DFT results

cristobalite-like germanium diselenide [I-42d], Cu on the Ge site; hybrid DFT (HSE06); shortest Cu–Se separation, defect charge -2 2.39 Å; distance of the Cu atom from the lattice site, charge -2 0.01 Å; shortest Cu–Se separation, defect charge -3 2.41 Å; distance of the Cu atom from the lattice site, charge -3 0.02 Å
tetragonal ordered Mg<sub>0.5</sub>Zn<sub>0.5</sub>Se [P-4m2], Cu on the Zn site, an ordered alloy; r2SCAN+rVV10; shortest Cu–Se separation, defect charge +1 2.41 Å; distance of the Cu atom from the lattice site, charge +1 0.02 Å